Ti (P63/mmc, hexagonal), pure shear stress on the (10-10) plane in the [-12-10] direction | r²SCAN (remark: in r2SCAN the structure is unstable, or nearly so, even before it's strained) | min. Ti-Ti distance at max. stress (neighbors defined at zero strain) 2.83 Å | max. Ti-Ti interatomic distance at max. stress (zero-strain neighbor list) 3.12 Å